formula  symmetry  case  functional  result
ScI2Cl  #71  -  the Bethe-Salpeter equation (on r2SCAN's bands)  Bethe-Salpeter binding energy Eb of the first singlet exciton 0.566 eV; ΔEST 43.7 meV
strontium fluorapatite (Sr5(PO4)3F)  -  gap: G0W0  the Bethe-Salpeter equation (on r2SCAN's bands)  Bethe-Salpeter binding energy Eb of the first singlet exciton 0.887 eV; energy separation from S1 to the first bright excitonic state 388 meV; splitting between the lowest singlet and the first non-dark singlet 35 meV; total oscillator strength per unit volume of the lowest-energy bright exciton 0.40 per nm³; f_osc (first bright exciton, optimal polarization) 0.6 per nm³; ΔEST 102.0 meV
LiI·H2O  Pmma  -  the Bethe-Salpeter equation (on r2SCAN's bands)  Bethe-Salpeter binding energy Eb of the first singlet exciton 0.534 eV; energy separation from S1 to the first bright excitonic state 101 meV; ΔEST 129.3 meV
Sr2RuH6  Fm-3m  -  the Bethe-Salpeter equation (on r2SCAN's bands)  Bethe-Salpeter binding energy Eb of the first singlet exciton 1.012 eV; ΔEST 235.6 meV